First-principles data

Calculations on H-adsorbed Au(100) (θ = 5.9 H/nm², initially adsorbate-free surface) (1.34 nm² surface cell) with r²SCAN+rVV10 yield an average Bader charge on added H atoms coordinated to 2 Au of -0.07 e and a mean H-Au bond length for added H bonded to 2 Au of 1.764 Å.
Calculations on a rearranged, otherwise bare β-Si3N4(0001) slab with Cl adatoms at an areal density of 2.7 nm⁻² (1.50 nm² surface cell) with r²SCAN+rVV10 (remark: a rebuilt layer, which a real surface needn't reach) yield an average Bader charge on added Cl atoms coordinated to 1 Si of -0.77 e and a mean Cl-Si bond length for added Cl bonded to 1 Si of 2.033 Å.